Compound; Space group; System; Method; Remark; Result
IrAl; Pm-3m; randomly placed Cu atoms on Al sites, 2.8 per 100 lattice sites, or 6% of the Al sites; DFT (PBEsol); -; density of states at the Fermi level 0.17 states/(eV atom)
Mo3Al; Pm-3n; free-standing 0.48 nm diameter [100] nanowire, 6 atoms per repeat, as Al2Mo4; PBEsol + non-self-consistent spin-orbit coupling on rescaled r²SCAN geometries; -; density of states at the Fermi level 0.677 states/(eV atom)
cubic RuAl (ruthenium aluminide); Pm-3m; free-standing [111] nanowire (d = 0.96 nm), 28 atoms per repeat, as Al14Ru14; RPBE on rescaled r²SCAN geometries; functionals differ widely on its moments; density of states at the Fermi level 1.09 states/(eV atom)
TiSi2; Fddd; free-standing 0.21 nm thick (001) film, with a the shortest axis and c the longest, 1 atomic layer; RPBE on rescaled r²SCAN geometries; -; density of states at the Fermi level 0.798 states/(eV atom)
trigonal Ta2N (ditantalum nitride); P-3m1; hydrogen atoms randomly occupying nitrogen lattice sites, 6.1 per 100 lattice sites, or 18% of the N sites; LDA on PBEsol geometries; -; density of states at the Fermi level 0.46 states/(eV atom)
cubic RhAl (rhodium aluminide); Pm-3m; free-standing [110] nanowire (d = 0.8 nm), 16 atoms per repeat, as Al8Rh8; PBEsol + non-self-consistent spin-orbit coupling on rescaled r²SCAN geometries; -; density of states at the Fermi level 0.390 states/(eV atom)
orthorhombic NiSi (nickel monosilicide); Pnma; silicon atoms randomly occupying nickel lattice sites, 6.2 per 100 lattice sites, or 12% of the Ni sites; DFT (PBEsol); a cell changed shape, which a film might not allow; density of states at the Fermi level 0.34 states/(eV atom)
Mo65Al35 (amorphous); -; melt-quenched; DFT (PBEsol); a learned potential made the glass; density of states at the Fermi level 0.64 states/(eV atom)
amorphous WC; -; melt-quenched; DFT (PBEsol); "some light atoms bonded to each other; a learned potential made the glass"; "density of states at the Fermi level 0.38 states/(eV atom); energy above the P-6m2 crystal 0.650 eV/atom"
cubic W (tungsten); Im-3m; free-standing [100] nanowire (d = 1.27 nm), 25 atoms per repeat; PBEsol on rescaled r²SCAN geometries; -; density of states at the Fermi level 0.639 states/(eV atom)
CoSi; P213; randomly placed P atoms on Si sites, 12.0 per 100 lattice sites, or 24% of the Si sites; r²SCAN on PBEsol geometries; -; density of states at the Fermi level 0.50 states/(eV atom)
amorphous Hf2Si; -; melt-quenched; DFT (PBEsol); "not fully relaxed; a learned potential made the glass"; "density of states at the Fermi level 0.74 states/(eV atom); energy above the I4/mcm crystal 0.314 eV/atom"
MoP; P-6m2; free-standing 0.8 nm thick (0001) film, 5 atomic layers, both faces Mo-terminated, with 5.5 H atoms/nm² adsorbed in an ordered layer on the top face; RPBE on rescaled r²SCAN geometries; functionals differ widely on its moments; density of states at the Fermi level (per atom of the conductor) 1.47 states/(eV atom)
Al5W; P6322; antisite disorder, long-range order parameter -0.01, where 1 is ordered and 0 random; LDA on PBEsol geometries; a cell changed shape, which a film might not allow; "density of states at the Fermi level 0.44 states/(eV atom); energy above the perfect crystal 0.154 eV/atom"
cubic Cu (copper); Fm-3m; oxygen atoms inserted at random interstitial positions, 12.0 per 100 lattice sites; DFT (PBEsol); -; density of states at the Fermi level 0.29 states/(eV atom)
NbSi2; P6222; randomly placed Nb atoms on Si sites, 12.2 per 100 lattice sites, or 18% of the Si sites; LDA on PBEsol geometries; -; density of states at the Fermi level 0.48 states/(eV atom)